Simulation summary

r²SCAN run on TiAuAl (Immm) finished: E_f = -0.5 eV per atom
OFR2 run on CuNiP (#216) finished: E_f = -0.3 eV per atom
r²SCAN+rVV10 run on MgScPtZn (#216) finished: E_f = -0.8 eV per atom
optB86b-vdW run on LuNbO4 (#63) (remark: doubtful: it includes the strain energy of another functional's geometry) finished: E_f = -3.2 eV per atom
r²SCAN+SOC run on MgHg2ZnTe4 (P3m1) finished: E_f = -0.5 eV per atom
GGA-PBEsol run on AuAlSeTe (#24) finished: E_f = -0.3 eV per atom
GGA-PBEsol run on ZnSiN2 (#156) finished: E_f = -0.6 eV per atom
r²SCAN+rVV10 run on V4Rh4Ga2BiSb (#82) finished: E_f = -0.3 eV per atom
MS0 run on HfSe2 (#14) finished: E_f = -1.2 eV per atom
r²SCAN run on SrCa3O4 (P-43m) finished: E_f = -2.9 eV per atom
HSE run on Y4GaSi3 (#8) finished: E_f = -0.9 eV per atom
PET-MAD-S 1.6 (machine-learned potential) run on InGa3N4 (#115) finished: E_f = -0.5 eV per atom
PBEsol+D3(BJ) run on Ag2SnGeTe4 (#42) (remark: doubtful: it includes the strain energy of another functional's geometry) finished: E_f = 0.1 eV per atom
HSE06+D3(BJ) run on Tl3Ga3S3Te2Se (#157) finished: E_f = -0.3 eV per atom
AM05 run on Cd4SSe2Te (#160) finished: E_f = -0.5 eV per atom
r²SCAN+rVV10 run on TaRu5Si4 (#123) (remark: doubtful: it includes the strain energy of another functional's geometry) finished: E_f = -0.6 eV per atom
PET-OMAD-S (machine-learned potential) run on Al4BP5 (#160) finished: E_f = -0.4 eV per atom
r²SCAN+rVV10 run on TaTi2Co9 (#164) finished: E_f = -0.1 eV per atom
PET-OMat-S (machine-learned potential) run on PtCuZn (#107) finished: E_f = -0.3 eV per atom
PBEsol+D3(BJ) run on CsKNa2Se2 (P4mm) (remark: doubtful: it includes the strain energy of another functional's geometry) finished: E_f = -1.1 eV per atom
GGA-PBEsol run on Ta4GaSiN2 (#187) finished: E_f = -0.7 eV per atom
DFT-LDA run on CsAlH2 (Cmcm) (remark: doubtful: it includes the strain energy of another functional's geometry) finished: E_f = -0.3 eV per atom
GGA-PBEsol run on KNa2Au3SbP (#160) finished: E_f = -0.4 eV per atom
HSE run on YScSbAsO8 (#119) finished: E_f = -2.3 eV per atom